Relaxed structures from a DFT study of Sn on Si's site at the C core of the Frank partial of vacancy type in SiC (P63mc)

They can include metastable forms and reference structures, such as a clean host or a free molecule. Learned potentials proposed many of the starting structures, and made any amorphous part.

The defect in the dipole's cell (C360Si359Sn), relaxed in r2SCAN:
720
Lattice="15.9459 -19.0004 0.0069 16.0182 19.0004 0.1043 0 0 12.3107" pbc="T T T"
C 15.936 -9.075 0.031
Si 19.471 -8.43 0.049
C 21.25 -8.988 0.052
C 14.196 -6.491 0.051
C 19.479 -6.543 0.072
Si 15.981 -5.93 0.069
Si 21.234 -5.861 0.075
C 16.031 -4.06 0.105
C 21.252 -3.996 0.095
C 10.713 -3.72 0.07
Si 17.794 -3.436 0.111
Si 12.553 -3.345 0.105
C 8.978 3.113 0.099
Si 10.754 3.802 0.144
Si 21.25 3.989 0.147
C 10.704 5.647 0.112
Si 7.116 5.775 0.061
C 21.277 5.849 0.106
C 16.012 5.931 0.122
Si 12.467 6.394 0.117
Si 17.772 6.57 0.115
C 7.125 7.676 0.062
C 12.473 8.268 0.095
C 17.769 8.462 0.09
Si 10.662 8.693 0.085
Si 15.992 9.079 0.09
C 10.663 10.573 0.064
C 17.874 -1.564 0.151
C 12.696 -1.524 0.188
Si 10.985 -0.876 0.234
Si 16.134 -0.935 0.161
Si 21.358 -0.913 0.151
C 16.13 0.93 0.192
Si 14.394 1.549 0.205
Si 19.541 1.551 0.222
C 14.296 3.411 0.16
C 19.494 3.421 0.156
Si 16.034 4.056 0.152
C 11.143 0.898 0.279
C 21.277 0.917 0.304
Sn 9.073 1.077 0.469
Si 6.326 0.192 1.253
C 25.259 0.461 1.345
C 7.993 -3.335 1.412
C 2.62 -2.909 1.445
Si 4.448 -2.325 1.421
C 4.476 -0.371 1.352
Si 0.786 0.323 1.426
C 16.784 -16.754 1.47
C 18.621 -14.2 1.52
C 13.234 -14.039 1.5
Si 15.033 -13.489 1.513
Si 20.409 -13.514 1.548
C 15.043 -11.571 1.543
C 9.731 -11.102 1.519
Si 13.287 -10.824 1.537
C 7.944 -8.393 1.502
Si 11.514 -8.152 1.54
C 6.16 -5.686 1.478
Si 7.967 -5.238 1.464
Si 24.227 -1.101 1.539
C 30.891 -0.306 1.537
Si 27.186 0.532 1.478
C 6.358 2.297 1.482
Si 2.667 2.877 1.47
C 20.403 -11.582 1.574
Si 18.608 -10.994 1.562
C 18.598 -9.094 1.581
C 13.267 -8.933 1.556
C 23.923 -8.736 1.601
Si 16.829 -8.456 1.578
Si 22.116 -8.298 1.596
C 16.844 -6.567 1.604
C 22.116 -6.431 1.61
C 11.521 -6.272 1.559
Si 18.608 -5.934 1.614
Si 13.34 -5.836 1.594
Si 23.865 -5.706 1.6
C 18.646 -4.062 1.643
C 13.399 -3.988 1.641
C 23.843 -3.886 1.598
Si 20.396 -3.402 1.642
Si 9.818 -3.037 1.616
Si 25.497 -2.973 1.592
C 29.108 -2.932 1.566
C 27.366 2.52 1.562
Si 29.188 3.026 1.575
Si 8.031 3.401 1.643
Si 23.879 3.799 1.577
C 8.017 5.285 1.634
C 23.934 5.645 1.588
Si 25.755 6.001 1.601
Si 9.782 6.123 1.647
Si 20.416 6.506 1.643
C 9.797 8.001 1.629
Si 7.98 8.389 1.607
C 15.125 8.425 1.634
C 20.417 8.388 1.622
Si 23.994 8.719 1.609
Si 13.332 8.948 1.631
Si 18.655 9.074 1.625
C 13.32 10.846 1.608
C 18.639 10.971 1.606
Si 11.511 11.305 1.601
Si 22.2 11.407 1.603
Si 16.856 11.631 1.604
C 11.496 13.219 1.589
C 16.837 13.553 1.583
Si 13.216 14.09 1.581
Si 18.634 14.166 1.577
Si 14.97 16.755 1.554
Si 15.183 -3.419 1.651
C 15.279 -1.555 1.699
C 20.491 -1.542 1.684
Si 13.552 -0.915 1.724
Si 18.732 -0.936 1.694
Si 16.961 1.562 1.732
C 11.681 3.329 1.698
C 16.897 3.439 1.695
C 22.094 3.359 1.69
Si 13.414 3.994 1.694
Si 18.643 4.055 1.69
C 13.375 5.846 1.661
C 18.642 5.93 1.658
Si 15.128 6.538 1.658
C 9.938 -1.213 1.825
C 13.588 0.928 1.765
C 18.699 0.928 1.751
Si 11.849 1.511 1.8
Si 22.168 1.514 1.882
C 8.712 -0.193 2.21
C 7.242 -0.621 2.655
Si 24.479 1.275 2.831
Si 7.155 -2.553 2.913
Si 3.557 0.3 2.924
C 14.041 -16.692 3.005
Si 15.874 -16.098 3.014
C 15.915 -14.173 3.047
Si 12.383 -13.299 3.044
Si 8.846 -7.856 3.042
C 8.832 -5.958 3.022
Si 5.303 -4.966 3.01
C 5.327 -3.03 2.972
C 1.713 -0.327 2.956
C 28.059 -0.269 3.04
C 3.588 2.234 3.001
Si 5.407 2.91 3.031
Si 17.714 -13.556 3.062
C 17.718 -11.636 3.093
C 12.384 -11.386 3.071
Si 15.943 -10.97 3.087
Si 21.26 -10.873 3.124
Si 10.638 -10.572 3.061
C 15.936 -9.075 3.109
C 21.249 -8.987 3.129
C 10.6 -8.682 3.072
Si 14.179 -8.368 3.102
Si 19.471 -8.429 3.127
Si 24.799 -8.033 3.141
C 14.197 -6.491 3.13
C 19.479 -6.543 3.15
C 24.8 -6.163 3.138
Si 15.982 -5.93 3.147
Si 10.662 -5.583 3.1
Si 26.521 -5.263 3.134
Si 22.99 -3.313 3.136
C 26.493 -3.334 3.128
Si 28.157 -2.331 3.1
C 23.155 -1.417 3.11
Si 29.959 0.356 3.073
C 24.699 3.092 3.094
Si 26.545 3.324 3.111
C 5.384 4.878 3.083
C 26.603 5.246 3.136
Si 23.075 6.327 3.139
C 23.077 8.201 3.146
C 10.664 10.571 3.143
C 21.302 10.841 3.145
C 15.974 10.981 3.147
Si 14.174 11.555 3.143
Si 19.534 11.579 3.142
C 14.146 13.496 3.123
C 19.52 13.496 3.121
Si 15.926 14.187 3.119
C 15.9 16.116 3.097
Si 17.723 16.746 3.086
Si 21.234 -5.861 3.153
C 16.031 -4.06 3.183
C 21.252 -3.996 3.173
C 10.709 -3.723 3.152
Si 17.794 -3.437 3.188
Si 12.548 -3.34 3.182
C 17.875 -1.564 3.229
Si 16.135 -0.935 3.239
Si 21.359 -0.912 3.229
C 8.988 2.867 3.187
C 14.297 3.412 3.239
C 19.494 3.421 3.234
Si 10.737 3.751 3.226
Si 21.25 3.989 3.225
Si 16.035 4.057 3.23
C 10.69 5.612 3.191
Si 7.109 5.779 3.158
C 21.277 5.849 3.184
C 16.012 5.931 3.201
Si 12.46 6.379 3.195
Si 17.772 6.57 3.193
C 7.122 7.679 3.15
C 12.469 8.258 3.173
C 17.769 8.462 3.169
Si 10.661 8.691 3.165
Si 21.321 8.952 3.157
Si 15.992 9.078 3.169
C 12.688 -1.513 3.264
Si 10.976 -0.873 3.316
C 16.134 0.93 3.274
Si 14.4 1.551 3.288
Si 19.541 1.551 3.3
C 11.038 0.919 3.36
C 21.278 0.917 3.382
Si 9.217 1.014 3.519
Si 6.337 0.204 4.314
C 4.481 -0.368 4.428
C 25.259 0.461 4.423
C 16.783 -16.754 4.547
Si 7.968 -5.235 4.544
C 7.993 -3.33 4.491
C 2.62 -2.908 4.524
Si 4.447 -2.319 4.5
Si 0.785 0.323 4.504
Si 2.665 2.877 4.548
C 18.618 -14.2 4.598
C 13.234 -14.039 4.578
Si 15.032 -13.489 4.591
Si 20.405 -13.515 4.627
C 15.043 -11.571 4.62
C 9.731 -11.102 4.596
Si 18.607 -10.994 4.64
Si 13.287 -10.825 4.614
C 13.266 -8.934 4.633
C 7.944 -8.392 4.58
Si 11.515 -8.152 4.618
C 11.521 -6.272 4.637
C 6.162 -5.683 4.556
C 29.108 -2.932 4.644
Si 24.228 -1.102 4.617
C 30.89 -0.306 4.615
Si 27.186 0.531 4.556
C 6.348 2.28 4.557
C 27.366 2.52 4.64
Si 14.969 16.754 4.633
C 20.4 -11.584 4.652
C 18.598 -9.094 4.659
C 23.925 -8.737 4.68
Si 16.829 -8.456 4.655
Si 22.118 -8.299 4.674
C 16.844 -6.567 4.682
C 22.117 -6.432 4.688
Si 18.609 -5.935 4.692
Si 13.34 -5.835 4.67
Si 23.865 -5.706 4.678
C 18.646 -4.062 4.721
C 13.398 -3.985 4.716
C 23.843 -3.886 4.675
Si 15.182 -3.418 4.727
Si 20.396 -3.402 4.72
Si 9.813 -3.017 4.688
Si 25.497 -2.973 4.67
Si 29.188 3.026 4.653
Si 8.037 3.311 4.706
Si 23.879 3.799 4.655
C 8.029 5.225 4.694
C 23.934 5.645 4.666
C 13.373 5.843 4.739
C 18.642 5.931 4.736
Si 25.755 6.001 4.679
Si 9.778 6.104 4.722
Si 15.127 6.537 4.735
Si 20.416 6.506 4.721
C 9.797 7.988 4.705
Si 7.982 8.387 4.686
C 15.123 8.423 4.712
C 20.417 8.388 4.7
Si 23.994 8.719 4.687
Si 13.33 8.944 4.708
Si 18.655 9.074 4.704
C 13.319 10.844 4.685
C 18.64 10.972 4.686
Si 11.511 11.304 4.679
Si 22.201 11.408 4.681
Si 16.857 11.631 4.682
C 11.496 13.219 4.667
C 16.838 13.553 4.661
Si 13.216 14.09 4.659
Si 18.634 14.167 4.655
C 15.278 -1.554 4.775
C 20.492 -1.542 4.762
Si 13.55 -0.916 4.8
Si 18.733 -0.936 4.772
C 13.568 0.927 4.831
C 18.7 0.928 4.83
Si 16.964 1.562 4.811
C 11.68 3.323 4.778
C 16.898 3.439 4.773
C 22.094 3.359 4.768
Si 13.412 3.991 4.772
Si 18.643 4.055 4.768
C 9.942 -1.181 4.886
Si 11.828 1.507 4.877
Si 22.169 1.514 4.96
C 8.754 -0.072 5.15
C 7.271 -0.565 5.702
Si 24.479 1.275 5.908
C 5.341 -3.01 6.049
Si 7.176 -2.518 5.985
C 1.713 -0.327 6.033
Si 3.559 0.301 5.999
C 14.041 -16.692 6.082
Si 15.874 -16.098 6.092
C 15.914 -14.173 6.125
Si 17.713 -13.556 6.14
Si 12.383 -13.299 6.122
C 12.384 -11.386 6.149
Si 10.637 -10.573 6.138
C 10.6 -8.683 6.149
Si 8.847 -7.855 6.119
C 8.833 -5.956 6.099
Si 5.311 -4.954 6.087
C 28.059 -0.269 6.118
C 3.586 2.235 6.078
Si 5.404 2.907 6.105
C 17.717 -11.637 6.171
Si 15.943 -10.97 6.165
Si 21.264 -10.88 6.199
C 15.936 -9.075 6.187
C 21.252 -8.992 6.207
Si 14.179 -8.368 6.179
Si 19.473 -8.432 6.204
Si 24.8 -8.032 6.218
C 14.197 -6.49 6.206
C 19.481 -6.544 6.227
C 24.8 -6.163 6.216
Si 15.982 -5.93 6.224
Si 21.235 -5.862 6.23
Si 10.662 -5.576 6.173
Si 26.521 -5.263 6.212
C 10.709 -3.712 6.222
Si 22.99 -3.313 6.214
C 26.493 -3.334 6.206
Si 28.157 -2.331 6.178
C 23.155 -1.418 6.188
Si 29.959 0.356 6.151
C 24.699 3.092 6.172
Si 26.545 3.324 6.189
C 5.383 4.874 6.157
C 26.603 5.246 6.213
Si 7.119 5.752 6.22
Si 23.075 6.327 6.217
C 7.127 7.66 6.219
C 23.077 8.201 6.224
C 17.768 8.462 6.247
Si 10.661 8.687 6.241
Si 21.321 8.953 6.234
Si 15.992 9.078 6.246
C 10.664 10.568 6.22
C 21.303 10.842 6.223
C 15.974 10.981 6.225
Si 14.174 11.554 6.22
Si 19.537 11.583 6.22
C 14.146 13.495 6.2
C 19.526 13.503 6.198
Si 15.927 14.187 6.196
C 15.9 16.116 6.175
Si 17.723 16.748 6.164
C 16.031 -4.059 6.26
C 21.253 -3.996 6.25
Si 17.794 -3.436 6.265
Si 12.549 -3.338 6.258
C 17.874 -1.564 6.305
C 12.691 -1.512 6.34
Si 16.134 -0.935 6.315
Si 21.359 -0.912 6.307
C 16.127 0.931 6.347
C 8.989 2.867 6.272
C 14.295 3.41 6.315
C 19.495 3.421 6.311
Si 10.736 3.748 6.306
Si 21.251 3.989 6.302
Si 16.034 4.056 6.307
C 10.69 5.608 6.269
C 21.277 5.849 6.262
C 16.011 5.93 6.278
Si 12.459 6.377 6.273
Si 17.771 6.57 6.271
C 12.468 8.256 6.251
Si 10.98 -0.871 6.39
C 11.045 0.919 6.444
Si 14.39 1.55 6.361
Si 19.543 1.551 6.378
C 21.279 0.917 6.46
Si 9.224 1.026 6.56
Si 6.35 0.225 7.373
C 4.487 -0.36 7.502
C 25.259 0.461 7.5
C 16.783 -16.754 7.625
C 6.164 -5.679 7.633
Si 7.971 -5.23 7.619
C 7.999 -3.324 7.564
C 2.625 -2.904 7.601
Si 4.454 -2.31 7.576
Si 0.786 0.323 7.581
Si 27.185 0.532 7.634
C 6.349 2.286 7.634
Si 2.665 2.877 7.625
C 18.618 -14.2 7.675
C 13.234 -14.039 7.656
Si 15.032 -13.489 7.669
Si 20.406 -13.516 7.702
C 15.043 -11.571 7.698
C 20.4 -11.585 7.728
C 9.731 -11.102 7.674
Si 18.607 -10.994 7.717
Si 13.287 -10.824 7.692
C 18.598 -9.095 7.736
C 13.267 -8.933 7.71
Si 16.829 -8.456 7.733
C 7.944 -8.392 7.657
Si 11.515 -8.152 7.694
C 11.522 -6.271 7.711
Si 13.34 -5.835 7.746
Si 25.497 -2.973 7.747
C 29.108 -2.932 7.722
Si 24.228 -1.101 7.694
C 30.891 -0.306 7.693
C 27.366 2.52 7.718
Si 29.188 3.026 7.731
Si 23.879 3.799 7.733
C 23.934 5.645 7.744
C 11.496 13.219 7.744
C 16.84 13.555 7.739
Si 13.217 14.09 7.736
Si 18.637 14.171 7.732
Si 14.97 16.755 7.71
C 23.925 -8.738 7.754
Si 22.118 -8.3 7.751
C 16.844 -6.567 7.759
C 22.117 -6.432 7.766
Si 18.609 -5.935 7.769
Si 23.865 -5.706 7.756
C 18.646 -4.062 7.798
C 13.4 -3.986 7.792
C 23.843 -3.886 7.753
Si 15.183 -3.418 7.804
Si 20.396 -3.402 7.797
Si 9.818 -3.015 7.764
C 20.491 -1.542 7.839
Si 18.732 -0.936 7.849
Si 8.038 3.312 7.785
C 16.898 3.439 7.849
C 22.094 3.359 7.846
Si 13.412 3.991 7.849
Si 18.643 4.055 7.845
C 8.029 5.225 7.771
C 13.373 5.843 7.816
C 18.642 5.931 7.813
Si 25.755 6.001 7.757
Si 9.778 6.103 7.799
Si 15.127 6.537 7.812
Si 20.416 6.506 7.799
C 9.797 7.988 7.781
Si 7.982 8.386 7.756
C 15.123 8.423 7.789
C 20.418 8.388 7.777
Si 23.994 8.72 7.764
Si 13.33 8.944 7.785
Si 18.655 9.075 7.781
C 13.319 10.844 7.762
C 18.641 10.974 7.762
Si 11.511 11.304 7.756
Si 22.202 11.411 7.758
Si 16.858 11.632 7.759
C 15.279 -1.554 7.852
Si 13.552 -0.916 7.877
C 13.569 0.926 7.909
C 18.7 0.928 7.905
Si 16.963 1.562 7.884
C 11.681 3.322 7.857
C 9.95 -1.182 7.956
Si 11.828 1.506 7.961
Si 22.169 1.514 8.038
C 8.759 -0.07 8.179
C 7.276 -0.566 8.753
Si 24.479 1.275 8.987
C 5.345 -3.007 9.126
Si 7.181 -2.516 9.057
C 1.716 -0.326 9.11
Si 3.563 0.305 9.074
C 14.042 -16.692 9.16
Si 15.874 -16.098 9.17
C 15.915 -14.173 9.203
Si 17.714 -13.556 9.218
Si 12.383 -13.299 9.2
C 17.718 -11.636 9.249
C 12.385 -11.386 9.226
Si 15.943 -10.97 9.243
Si 10.638 -10.572 9.216
C 10.601 -8.682 9.226
Si 8.847 -7.856 9.196
C 8.834 -5.958 9.174
Si 10.664 -5.58 9.248
Si 5.312 -4.952 9.165
C 28.059 -0.269 9.195
Si 29.959 0.356 9.229
C 3.589 2.237 9.156
Si 5.409 2.91 9.183
C 24.7 3.093 9.25
C 5.384 4.878 9.233
Si 17.726 16.749 9.241
Si 21.261 -10.874 9.274
C 15.936 -9.075 9.264
C 21.249 -8.988 9.284
Si 14.179 -8.368 9.256
Si 19.471 -8.43 9.282
Si 24.799 -8.033 9.295
C 14.197 -6.491 9.283
C 19.479 -6.543 9.305
C 24.8 -6.163 9.293
Si 15.982 -5.93 9.301
Si 21.234 -5.861 9.308
Si 26.521 -5.263 9.289
C 16.031 -4.06 9.337
C 21.252 -3.996 9.328
C 10.714 -3.72 9.295
Si 17.794 -3.437 9.343
Si 12.552 -3.341 9.335
Si 22.99 -3.313 9.291
C 26.493 -3.334 9.283
Si 28.157 -2.331 9.255
C 23.155 -1.417 9.265
Si 26.545 3.324 9.267
C 26.603 5.246 9.291
C 10.69 5.611 9.346
Si 7.111 5.776 9.284
C 21.277 5.849 9.339
Si 23.075 6.327 9.295
Si 17.772 6.57 9.348
C 7.123 7.677 9.287
C 23.077 8.201 9.301
C 12.469 8.258 9.328
C 17.769 8.462 9.324
Si 10.661 8.691 9.316
Si 21.321 8.953 9.312
Si 15.992 9.079 9.323
C 10.664 10.571 9.296
C 21.303 10.843 9.299
C 15.974 10.982 9.302
Si 14.175 11.555 9.297
Si 19.538 11.583 9.297
C 14.147 13.496 9.277
C 19.527 13.504 9.276
Si 15.928 14.188 9.273
C 15.901 16.117 9.252
C 17.874 -1.564 9.383
C 12.697 -1.515 9.416
Si 16.134 -0.935 9.393
Si 21.358 -0.912 9.384
C 16.133 0.93 9.422
Si 14.399 1.55 9.434
C 8.988 2.865 9.352
C 14.298 3.411 9.392
C 19.494 3.421 9.389
Si 10.736 3.749 9.384
Si 21.25 3.989 9.38
Si 16.035 4.057 9.384
C 16.013 5.931 9.355
Si 12.46 6.379 9.35
Si 10.988 -0.876 9.465
C 11.038 0.916 9.524
C 21.277 0.917 9.537
Si 19.541 1.551 9.455
Si 9.211 1.007 9.613
Si 6.353 0.21 10.442
C 8.004 -3.335 10.637
C 4.486 -0.359 10.581
C 25.259 0.461 10.578
C 16.784 -16.753 10.703
C 13.234 -14.039 10.734
Si 15.033 -13.489 10.746
C 7.945 -8.392 10.735
C 6.164 -5.681 10.711
Si 7.972 -5.236 10.694
C 2.626 -2.904 10.678
Si 4.455 -2.311 10.653
Si 0.787 0.323 10.659
Si 27.186 0.532 10.712
C 6.361 2.295 10.716
Si 2.667 2.878 10.703
C 18.621 -14.2 10.754
Si 20.409 -13.514 10.78
C 15.043 -11.571 10.776
C 20.403 -11.583 10.806
C 9.731 -11.101 10.751
Si 18.608 -10.994 10.795
Si 13.287 -10.824 10.769
C 18.598 -9.094 10.814
C 13.267 -8.933 10.788
C 23.923 -8.736 10.832
Si 16.829 -8.456 10.81
Si 22.116 -8.298 10.828
Si 11.515 -8.152 10.772
C 16.843 -6.567 10.837
C 22.116 -6.431 10.843
C 11.521 -6.271 10.79
Si 18.608 -5.934 10.847
Si 13.34 -5.836 10.824
Si 23.865 -5.706 10.833
C 23.843 -3.886 10.831
Si 9.827 -3.033 10.837
Si 25.497 -2.973 10.825
C 29.109 -2.931 10.799
Si 24.227 -1.101 10.772
C 30.892 -0.306 10.77
C 27.366 2.52 10.795
Si 29.188 3.026 10.808
Si 8.033 3.377 10.838
Si 23.879 3.799 10.81
C 8.019 5.273 10.828
C 23.934 5.645 10.821
Si 25.755 6.001 10.834
Si 7.981 8.389 10.833
Si 23.994 8.72 10.842
C 13.32 10.846 10.839
C 18.64 10.973 10.839
Si 11.511 11.305 10.833
Si 22.201 11.409 10.836
Si 16.857 11.632 10.837
C 11.496 13.219 10.821
C 16.839 13.555 10.816
Si 13.217 14.09 10.813
Si 18.637 14.17 10.81
Si 14.97 16.755 10.787
C 18.646 -4.062 10.876
C 13.4 -3.988 10.87
Si 15.183 -3.419 10.882
Si 20.395 -3.402 10.875
C 15.279 -1.555 10.93
C 20.491 -1.542 10.917
Si 18.732 -0.936 10.927
C 11.685 3.329 10.933
C 16.897 3.438 10.927
C 22.094 3.359 10.923
Si 13.416 3.994 10.925
Si 18.643 4.055 10.923
C 13.376 5.847 10.894
C 18.642 5.93 10.891
Si 9.78 6.121 10.872
Si 15.128 6.538 10.889
Si 20.416 6.506 10.876
C 9.797 8 10.857
C 15.125 8.425 10.866
C 20.417 8.388 10.854
Si 13.332 8.948 10.862
Si 18.655 9.075 10.858
C 9.962 -1.207 11.023
Si 13.552 -0.916 10.956
C 13.584 0.927 10.977
C 18.699 0.928 10.984
Si 11.846 1.51 11.03
Si 16.961 1.562 10.963
C 8.739 -0.174 11.143
Si 22.168 1.514 11.115
C 7.277 -0.624 11.801
Si 7.175 -2.545 12.129
Si 24.479 1.275 12.064
C 14.042 -16.692 12.238
Si 15.875 -16.098 12.247
Si 5.308 -4.96 12.242
C 5.338 -3.019 12.204
C 1.716 -0.326 12.188
Si 3.562 0.303 12.151
C 3.59 2.236 12.234
C 15.915 -14.173 12.28
Si 17.715 -13.556 12.296
Si 12.383 -13.299 12.277
C 17.719 -11.636 12.326
C 12.385 -11.386 12.304
Si 15.943 -10.97 12.32
Si 10.638 -10.572 12.294
C 10.601 -8.682 12.304
Si 14.178 -8.368 12.335
Si 8.847 -7.856 12.274
C 8.833 -5.959 12.253
Si 10.662 -5.582 12.33
Si 28.157 -2.331 12.333
C 23.155 -1.417 12.343
C 28.059 -0.269 12.273
Si 29.96 0.356 12.306
Si 5.41 2.91 12.26
C 24.699 3.093 12.327
Si 26.545 3.324 12.345
C 5.389 4.878 12.313
C 15.901 16.117 12.329
Si 17.724 16.748 12.318
Si 21.262 -10.874 12.354
Si 24.798 -8.032 12.373
C 24.799 -6.163 12.371
Si 26.521 -5.263 12.367
Si 22.99 -3.313 12.369
C 26.493 -3.334 12.361
C 26.603 5.246 12.369
Si 23.075 6.327 12.372
C 23.077 8.201 12.379
Si 21.321 8.952 12.389
C 21.302 10.841 12.377
C 15.974 10.982 12.379
Si 14.175 11.555 12.375
Si 19.536 11.581 12.375
C 14.146 13.496 12.355
C 19.524 13.5 12.353
Si 15.927 14.187 12.351
